First-principles data

* interstitial oxygen in amorphous indium gallium zinc oxide (In:Ga:Zn = 3:1:2), site hosting a peroxo group at defect charge 0, one O having Zn and In neighbors at 1.93 and 2.44 Å respectively, its partner three In at 2.27, 2.31 and 2.32 Å: HSE06 (remark: a learned potential made the glass; not checked against measurements, and a related check on crystals missed; a single hole may be bound too weakly; one site in one model; includes a lasting rearrangement of the glass; a lower form of another sort isn't counted) correlation energy U including structural relaxation -0.97 eV
* unpassivated clean GaSb(110) surface, reaction GeH4(g) → GeH3* + H* (dissociative adsorption; GeH3 goes to the Ga atom and H to the Sb atom) at two bonded surface atoms (bare Ga and bare Sb), 1.58 nm² surface cell: HSE06-D3(BJ)//r2SCAN+rVV10 (remark: r2SCAN+rVV10 missed its lab check on barriers) Ea from the adsorbed state 1.04 eV, apparent activation energy (TS relative to the separated reactants) 0.57 eV, Ea,rev 0.76 eV, maximum uphill energy along the reaction pathway, from any state to any later one 1.04 eV
* gas-phase dissociative ionization e⁻ + Sc(tBu)Cl2 → Sc(tBu)Cl⁺ + Cl + 2 e⁻: B2GP-PLYP-D3(BJ)//ωB97X-D3(BJ) (remark: not checked against measurements) reaction threshold energy from thermochemistry at 0 K 11.15 eV
* 4H-silicon carbide [P6_3mc, hexagonal], complex formed by a P atom occupying a C lattice site and a vanadium atom occupying a Si lattice site, lowest-energy configuration for each charge state: DD-r2SCAN (remark: not checked against measurements) (2+/+) level relative to the valence band maximum 0.80 eV, pressure coefficient of ε(+2/+1) − EV 11 meV/GPa, pressure coefficient of the depth of the (+2/+1) charge transition level below the conduction band edge -8 meV/GPa
* Mg3CdTe4 [P-43m, cubic], Be atom occupying a Mg lattice site (Be_Mg), chemically ordered alloy: HSE06 only stable charge state 0.00 e
* gas-phase reaction Bi(iPr)3 → BiH(iPr)2 + propene: ωB97M-V (remark: not checked against measurements) single-step enthalpy barrier at 298 K 232.9 kJ mol⁻¹, one-step Gibbs energy of the transition state relative to the reactants at 298 K and 1 bar 231 kJ mol⁻¹, one-step Gibbs energy of the transition state relative to the reactants at 500 K and 1 bar 230 kJ mol⁻¹, one-step Gibbs energy of the transition state relative to the reactants at 700 K and 1 bar 230 kJ mol⁻¹, single-step entropy of the transition state relative to the reactants at 298 K and 1 bar 6 J/(mol K)
* the aqueous cleavage of the Si-Ge bond of SiH2(OH)-Ge(SiH3)3 (a cluster model of SiGe) by HF2⁻, 3 further explicit waters, etchant at 1 mol/L, associative path: PBE0-D3(BJ)/SMD//B3LYP-D4 (remark: this method missed its lab check; the change with temperature is unreliable; rough, as its top isn't a saddle; ωB97M-V's barriers for Ge and SiGe are far above those from measured etch rates) common logarithm of the transition-state theory (TST) rate per bond per second in 1 molar etchant at 80 °C 4.7
* fluorinated (-111) surface of monoclinic HfO2 with 18.3 F atoms per nm², reaction Hf(NH2)4* → Hf vacancy + Hf(NH2)4(g) at a top Hf atom (originally bonded to 6 F; already out on the surface, 6.3 Å from its lattice site), on a reconstructed surface, cell area 1.31 nm²: ωB97M-V//r2SCAN+rVV10 (remark: not checked against measurements; the surface has many rebuilt forms, and lower ones may exist; the surface is metastable, as it has a lower form) etch product desorption energy 4.22 eV
* a-Ga-Zn-O (cation ratio Ga:Zn = 1:1), Ga atom (with a share of the trapped electrons; neighbours O at 1.86, 1.90 and 1.95 Å; nearest metal Zn at 2.40 Å; 4.0 Å from the defect) at interstitial H (charge -1; as a hydroxyl; nearest metals Zn at 2.4 Å, Ga at 2.4 Å, Zn at 2.4 Å, Zn at 2.6 Å and Ga at 3.2 Å): LAK ΔSCF on r2SCAN geometries (remark: not checked against measurements; a learned potential made the glass; metals trap two of the electrons; includes a lasting rearrangement of the glass; without the cell's charged background, about 0.2 eV higher per unit of positive charge) Ga 2p core-level shift (CLS) from the mean Ga binding energy in the pristine film -0.68 eV
* (335) nickel surface [Fm-3m, cubic], vicinal to (111), no surface reconstruction: PBEsol (remark: not checked against measurements) surface energy per unit area 2.59 J/m^2; vs experiment: Ni (Fm-3m): mean surface energy = 2.3 J/m²
* solid Re(Et)O3, molecular crystal, SG P21/c, 4 f.u./primitive cell: rev-vdW-DF2 D_calc 3.561 g cm⁻³, lattice constant along the unique axis 5.127 Å, frequency of the lowest optical mode at the Γ point 20 cm^-1
* zircon (ZrSiO4), Re atom occupying a Zr lattice site (Re_Zr): DD-RSH-CAM (remark: spin-orbit coupling matters here, and is left out; less sure for a partly filled d or f shell) (0/-) level relative to the valence band maximum 5.82 eV, (0/-) level's depth below the conduction band minimum 2.18 eV
* reconstructed OH-terminated amorphous InGaZnO4 after substitution of OH by F at an areal density of 6.9 nm⁻², recoil ejection of GaF from the surface, kick along the outward normal to the group GaF as a whole with ligands that it shared with its neighbours, which has 3 Ga-O, 1 Ga-F and 1 F-In bonds to the surface and whose Ga lies 1.70 Å below the highest atom, 1.16 nm² cell at 0 K: r2SCAN (remark: a learned potential made the glass) average Ga-O bond length to the surface before the kick 1.92 Å, Ga–F internuclear separation for the bond holding it to the surface before the recoil is applied 1.92 Å, F–In internuclear separation for the bond holding it to the surface before the recoil is applied 2.14 Å, d_Ga–F (intragroup, before kick) 1.93 Å, group Bader charge q_Bader before recoil 1.25 e, atoms-in-molecules (AIM) charge on the kicked Ga before the impulse 1.98 e
* Pt at the Cu/TaN coincidence phase boundary, (111) plane of Cu against the N-terminated (0001) plane of WC-type TaN, substitutional solute on the Cu sublattice at 2.9 Å from the interfacial plane, 0.66 nm² per solute, 4:3 supercell matching, rotation 30°, in-plane strain in TaN of -0.6% and -0.6%: r2SCAN (remark: not checked against measurements; an idealized interface, with no sites tried inside the TaN) segregation energy relative to a substitutional site in bulk Cu (negative = favorable segregation) 0.09 eV
* boron arsenide [F-43m, cubic], (111) equi-biaxial tensile straining with free Poisson relaxation perpendicular to the plane: r2SCAN average biaxial true stress at 24% equibiaxial strain 26.9 GPa
* α-cristobalite SiO2(101) with a single-silanol density of 4.9 nm⁻², band of the Mo-C stretch of CH2 bonded to C and Mo (one mode per cell) at the reacting site after the step O-MoCl4* + BEt3 → O-MoEtCl3* + BEt2Cl (earlier: MoCl5 binds at O-H and loses Cl as HCl), cell area 1.6 nm²: rev-vdW-DF2 (remark: the product may have lower forms) average length of the stretching bonds 2.138 Å
* N2O* → NO* + N* on Cp-precovered Mo(110) (2.3 Cp/nm²), surface cell area 1.75 nm²: optB88-vdW//rev-vdW-DF2 (remark: the same calculation in rev-vdW-DF2 missed its lab check on clean surfaces' barriers) reverse activation barrier from the separately adsorbed products 2.42 eV, transition-state energy relative to the gas-phase reactant -2.90 eV
* a-Ga-Zn-O (cation ratio Ga:Zn = 1:2), Ga atom (bonded to 4 O; 2.53 Å from the defect) at interstitial H (charge -1; as a hydroxyl; nearest metals Ga at 2.4 Å, Ga at 2.5 Å, Zn at 2.8 Å, Ga at 2.8 Å and Zn at 3.3 Å): LAK on r2SCAN geometries (remark: such values missed their lab check; a learned potential made the glass; it may ionize in a larger cell; metals trap two of the electrons, and in HSE06 such forms are almost never as stable as charge +1; includes a lasting rearrangement of the glass) ⁷¹Ga quadrupole coupling C_Q (eQV_zz/h) -19.0 MHz
* CH2OH adsorbate on Ru(0001) predosed with 0.6 p-cymene per square nanometre, 1.59 nm² cell, cymene: p-cymene: RPBE//rev-vdW-DF2 (remark: the same calculation in rev-vdW-DF2 missed its lab check on clean surfaces; the clean surface's cell may differ in width) adsorption energy penalty vs. the clean surface (positive = weaker binding) 0.08 eV
* amorphous mixed oxide of indium, gallium and zinc in the atomic proportions 5:1:3, In atom (with a share of the trapped electrons; neighbours O at 2.10, 2.24, 2.25 and 2.33 Å; nearest metal Zn at 2.58 Å; 2.61 Å from the defect) at interstitial H (charge -1; as a hydroxyl; nearest metals In at 2.5 Å, In at 2.6 Å, In at 2.6 Å, Ga at 2.7 Å and Zn at 3.0 Å): LAK ΔSCF on r2SCAN geometries (remark: not checked against measurements; a learned potential made the glass; it may ionize in a larger cell; metals trap two of the electrons, and in HSE06 such forms are almost never as stable as charge +1; without the cell's charged background, about 0.2 eV higher per unit of positive charge) In 3d core-level shift (CLS) from the mean In binding energy in the pristine film -0.38 eV
* bare rutile GeO2(110), ordered monolayer of the sulfonic acid C8H18O3S (R-SO3H → RSO3* + H*, R = octyl, H* on a surface anion), 2.8 molecules per nm², 1 per cell: rev-vdW-DF2 (remark: not checked against measurements; sensitive to the slab's thickness) energy change per molecule on reaction of the gas with the uncoated surface (negative if energy is released) -2.87 eV, reaction energy per unit area relative to the uncoated surface and gas-phase molecules (negative = favorable) -8.0 eV/nm²
* rock-salt magnesium oxide, Ti–vacancy complex (Ti_Mg–V_Mg), charge +2, spin 1, about C2v symmetry, nucleus: O with 5 Mg at 2.13 to 2.24 Å, with the most spin, mean of 2 alike: PBEsol on HSE06 geometries (remark: HSE06, which gave the structure, may spread the hole too far) ¹⁷O A_iso -11.3 MHz, A_dip(¹⁷O) (A∥ = A_iso + 2A_dip) -32.3 MHz, quadrupolar coupling constant χ of oxygen-17 -7.44 MHz, net spin within the atom's Voronoi cell 0.482 electrons
* a-In-Ga-O (cation ratio In:Ga = 1:5), O atom (neighbours Ga at 1.82 Å (which has 4 O), Ga at 1.90 Å (4 O), In at 2.14 Å (5 O)), defect-free quenched configuration #8, spectral broadening 1 eV, measured ZnO peak used as the energy calibration standard: r2SCAN with a full core hole (remark: not checked against measurements; a learned potential made the glass) O K-edge absorption cross section at the 1st of 4 peaks 0.94 Mb, O K-edge absorption cross section at the 2nd of 4 peaks 1.25 Mb, O K-edge absorption cross section at the 3rd of 4 peaks 0.57 Mb, σ_peak (O K-edge, peak 4 of 4) 0.37 Mb
* sphalerite zinc selenide, missing Zn atom (V_Zn), total magnetization (μB): 0 for q = 0, 1 for q = -1, metastable minimum for q = -1: HSE06 (remark: from an extrapolated curve; such values missed their lab check) relaxation energy in charge state 0, from the equilibrium geometry of charge state -1 0.88 eV